We ran r²SCAN on the recoil ejection of MoO4 from the surface of monolayer of MoS2, then modified (S replaced by 2 O: 11.5 per nm²) (MoO₄ with its shared ligands kicked outward normal to the surface, its Mo bonded to 2 surface O atoms and its O atoms making 3 bonds to surface Mo, Mo 1.85 Å under the uppermost atom, 1.40 nm², 0 K) and found that its mean length of its Mo-O bonds to the surface (before the kick) is 2.17 Å, its mean length of its O-Mo bonds to the surface (before the kick) is 1.88 Å, its mean Mo-O bond length within the group (before the kick) is 1.92 Å, its total Bader charge of the group (before the kick) is -0.86 e, its Bader charge of the kicked Mo (before the kick) is 2.43 e and its mean Bader charge of the Mo bonded to it (before the kick) is 2.14 e.